Simulation summary

- rutile SnO2 in P42/mnm, In on Sn's site next to Nb on Sn's site, charge 0, atom: Nb with 6 O at 1.91 to 2.05 Å, part of the defect: PBEsol ΔSCF on r2SCAN geometries (remark: such values missed their lab check, which had only other elements; less sure, as charge may have moved towards the hole) Nb 3d BE shift referenced to the niobium-on-tin defect with charge +1 -0.56 eV